First-principles data

Li2BaIr3 [P6/mmm, hexagonal] / PBE / atomic volume: 17.9 Å³/atom
NbN on a 2.5 nm/0.4 nm HfO2/SiO2 gate dielectric (3 N in the O plane) / LDA / VT: 0.200 V / log₁₀ of the leakage current density through the gate stack: -4.84 A/cm² / effective work function φ_eff: 4.40 eV / ideal work of separation: 8.21 J/m2
NaGaIBr [Cmcm], (010) surface / r2SCAN+rVV10 / ionization potential: 5.46 eV
Cs2Mg2(SO4)3 [P213, cubic] / r2SCAN / magnetization M: 0.00 μB/atom